Simulation summary

SiOCN (amorphous, 11 at% H, model formula Si40O40N18C10H14), one HCl molecule, at one cell's bottleneck, in a ring of 8 Si, 1 C, 2 N and 5 O atoms, centred 2.19 Å from the nearest atom of the undisturbed glass, closest contact H to H 2.09 Å | r2SCAN+rVV10 (remark: the glass is a bond-switching model; for the intact gas, which may also react with the glass) | jump length across the barrier 4.9 Å | greatest start-to-end displacement of an atom of the glass matrix in the activated hop 0.1 Å | migration energy Em for that individual jump from its shallower side, computed with coarser settings 0.85 eV | barrier height of that single hop above the lower of its two minima, at coarser numerical settings 0.96 eV
a-Si2N2O, one H2 molecule, passing through a ring of 5 Si, 3 N and 2 O at one periodic cell's bottleneck, centred 1.5 Å from the nearest atom of the undisturbed structure, closest contact 1.89 Å between H of the gas and O of the glass | r2SCAN+rVV10 (remark: a learned potential made the glass) | jump length across the barrier 3.6 Å | greatest start-to-end displacement of an atom of the glass matrix in the activated hop 0.2 Å | migration energy Em for that individual jump from its shallower side, computed with coarser settings 0.59 eV | barrier height of that single hop above the lower of its two minima, at coarser numerical settings 1.32 eV
a-Si4O5N2, one HF molecule, passing through a ring of 8 Si, 3 N and 5 O at one periodic cell's bottleneck, centred 1.91 Å from the nearest atom of the undisturbed structure, closest contact 1.80 Å between H of the gas and O of the glass | r2SCAN+rVV10 (remark: a learned potential made the glass; for the intact gas, which may also react with the glass) | jump length across the barrier 3.3 Å | greatest start-to-end displacement of an atom of the glass matrix in the activated hop 0.5 Å | migration energy Em for that individual jump from its shallower side, computed with coarser settings 0.18 eV | barrier height of that single hop above the lower of its two minima, at coarser numerical settings 0.86 eV
a-TiO2, one He atom, bottleneck geometry for a single cell: centre to nearest atom of the empty glass 1.63 Å, ring composition 5 Ti and 5 O, shortest guest–glass separation He···O 2.17 Å | r2SCAN+rVV10 (remark: a learned potential made the glass; bonds of the glass change) | jump length across the barrier 4.7 Å | greatest start-to-end displacement of an atom of the glass matrix in the activated hop 0.1 Å | migration energy Em for that individual jump from its shallower side, computed with coarser settings 0.73 eV | barrier height of that single hop above the lower of its two minima, at coarser numerical settings 0.88 eV
a-SiO2, one NH3 molecule, bottleneck geometry for a single cell: centre to nearest atom of the empty glass 2.48 Å, ring composition 9 Si and 9 O, shortest guest–glass separation H···O 2.27 Å | r2SCAN+rVV10 (remark: a learned potential made the glass) | jump length across the barrier 3.7 Å | greatest start-to-end displacement of an atom of the glass matrix in the activated hop 0.1 Å | migration energy Em for that individual jump from its shallower side, computed with coarser settings 0.17 eV | barrier height of that single hop above the lower of its two minima, at coarser numerical settings 0.40 eV
OSG (SiCOH) with two methyl groups per three Si atoms (modeled as Si27C18O45H54), one Kr atom, at the bottleneck in one periodic cell, closest contact 2.72 Å between Kr of the gas and H of the glass, opening centred 1.78 Å from the nearest atom of the undisturbed structure | r2SCAN+rVV10 (remark: the glass is a bond-switching model; one of the path's saddles is unconfirmed, so the barrier may be too low) | jump length across the barrier 6.8 Å | greatest start-to-end displacement of an atom of the glass matrix in the activated hop 2.0 Å | migration energy Em for that individual jump from its shallower side, computed with coarser settings 0.29 eV | barrier height of that single hop above the lower of its two minima, at coarser numerical settings 0.50 eV
amorphous SiO2 with one OH group to six Si (modelled as Si36O75H6), one Xe atom, at one cell's bottleneck, in a ring of 9 Si and 9 O atoms, centred 0.57 Å from the nearest atom of the undisturbed glass, closest contact Xe to H 2.67 Å | r2SCAN+rVV10 (remark: the glass is a bond-switching model) | jump length across the barrier 6.5 Å | greatest start-to-end displacement of an atom of the glass matrix in the activated hop 1.1 Å | migration energy Em for that individual jump from its shallower side, computed with coarser settings 2.58 eV | barrier height of that single hop above the lower of its two minima, at coarser numerical settings 2.83 eV
hydrogenated amorphous silicon carbonitride (a-SiCN:H, 39 at.% H, Si36N22C28H54 cell), one CO molecule, at the bottleneck in one periodic cell, closest contact 2.14 Å between C of the gas and H of the glass, opening centred 2 Å from the nearest atom of the undisturbed structure | r2SCAN+rVV10 (remark: the glass is a bond-switching model; for the intact gas, which may also react with the glass) | jump length across the barrier 4.9 Å | greatest start-to-end displacement of an atom of the glass matrix in the activated hop 0.8 Å | migration energy Em for that individual jump from its shallower side, computed with coarser settings 0.36 eV | barrier height of that single hop above the lower of its two minima, at coarser numerical settings 0.47 eV
non-crystalline SiC hydrogenated to 42 at.% H (cell formula Si40C44H60), one CH4 molecule, bottleneck aperture in one simulation box, ringed by 10 Si and 10 C atoms, centered 1.29 Å from the closest atom of the empty glass, 1.69 Å H-to-H closest contact | r2SCAN+rVV10 (remark: the glass is a bond-switching model) | jump length across the barrier 6.3 Å | greatest start-to-end displacement of an atom of the glass matrix in the activated hop 0.4 Å | migration energy Em for that individual jump from its shallower side, computed with coarser settings 1.96 eV | barrier height of that single hop above the lower of its two minima, at coarser numerical settings 2.56 eV
hydrogenated amorphous silicon carbonitride (a-SiCN:H, 21 at.% H, Si46N32C26H28 cell), one HCl molecule, one simulation cell's bottleneck, Si11C5N6 ring, centered 1.77 Å from the closest atom of the pristine glass, closest contact H···H = 1.42 Å | r2SCAN+rVV10 (remark: the glass is a bond-switching model; for the intact gas, which may also react with the glass) | jump length across the barrier 4.9 Å | greatest start-to-end displacement of an atom of the glass matrix in the activated hop 0.4 Å | migration energy Em for that individual jump from its shallower side, computed with coarser settings 0.88 eV | barrier height of that single hop above the lower of its two minima, at coarser numerical settings 1.02 eV
a-HfO2, one H2 molecule, bottleneck geometry for a single cell: centre to nearest atom of the empty glass 1.28 Å, ring composition 4 Hf and 4 O, shortest guest–glass separation H···O 1.48 Å | r2SCAN+rVV10 (remark: a learned potential made the glass; bonds of the glass change; for the intact gas, which may also react with the glass) | jump length across the barrier 4.4 Å | greatest start-to-end displacement of an atom of the glass matrix in the activated hop 0.2 Å | migration energy Em for that individual jump from its shallower side, computed with coarser settings 1.72 eV | barrier height of that single hop above the lower of its two minima, at coarser numerical settings 2.16 eV
P2O5-SiO2 glass with an atomic ratio Si:P of 8:1 (model composition Si32P4O74), one He atom, passing through a ring of 9 Si, 1 P and 10 O at one periodic cell's bottleneck, centred 2.21 Å from the nearest atom of the undisturbed structure, closest contact 2.41 Å between He of the gas and O of the glass | r2SCAN+rVV10 (remark: the glass is a bond-switching model) | jump length across the barrier 5.6 Å | greatest start-to-end displacement of an atom of the glass matrix in the activated hop 0.0 Å | migration energy Em for that individual jump from its shallower side, computed with coarser settings 0.22 eV | barrier height of that single hop above the lower of its two minima, at coarser numerical settings 0.22 eV
hydrogenated amorphous carbon (a-C:H) with 36% H (modelled as C96H54), one CH4 molecule, at one cell's bottleneck, in a ring of 28 C atoms, centred 1.35 Å from the nearest atom of the undisturbed glass, closest contact H to H 1.75 Å | r2SCAN+rVV10 (remark: the glass is a bond-switching model) | jump length across the barrier 6.7 Å | greatest start-to-end displacement of an atom of the glass matrix in the activated hop 0.9 Å | migration energy Em for that individual jump from its shallower side, computed with coarser settings 1.19 eV | barrier height of that single hop above the lower of its two minima, at coarser numerical settings 1.83 eV
borophosphosilicate glass with three B and two P to 14 Si (modelled as Si28B6P4O75), one Ne atom, at one cell's bottleneck, in a ring of 7 Si, 1 B, 3 P and 11 O atoms, centred 2.42 Å from the nearest atom of the undisturbed glass, closest contact Ne to O 2.53 Å | r2SCAN+rVV10 (remark: the glass is a bond-switching model) | jump length across the barrier 4.1 Å | greatest start-to-end displacement of an atom of the glass matrix in the activated hop 0.3 Å | migration energy Em for that individual jump from its shallower side, computed with coarser settings 0.18 eV | barrier height of that single hop above the lower of its two minima, at coarser numerical settings 0.29 eV
a-SiN:H with 20 at.% H (Si44N62H26 model), one Kr atom, bottleneck of one cell, ring atoms: 6 Si and 6 N, center to nearest atom of unperturbed glass: 0.92 Å, shortest contact: 2.26 Å for Kr–H | r2SCAN+rVV10 (remark: the glass is a bond-switching model) | jump length across the barrier 5.6 Å | greatest start-to-end displacement of an atom of the glass matrix in the activated hop 1.4 Å | migration energy Em for that individual jump from its shallower side, computed with coarser settings 2.19 eV | barrier height of that single hop above the lower of its two minima, at coarser numerical settings 4.23 eV
FSG dielectric (SiOF) with [F] = 7 at.% (Si36F8O68), one NO molecule, bottleneck of one cell, ring atoms: 9 Si and 9 O, center to nearest atom of unperturbed glass: 1.58 Å, shortest contact: 2.38 Å for N–F | r2SCAN+rVV10 (remark: the glass is a bond-switching model; the search can miss sites where the gas takes an electron or reacts; a lower path may be missing) | jump length across the barrier 1.4 Å | greatest start-to-end displacement of an atom of the glass matrix in the activated hop 0.8 Å | migration energy Em for that individual jump from its shallower side, computed with coarser settings 0.05 eV | barrier height of that single hop above the lower of its two minima, at coarser numerical settings 0.06 eV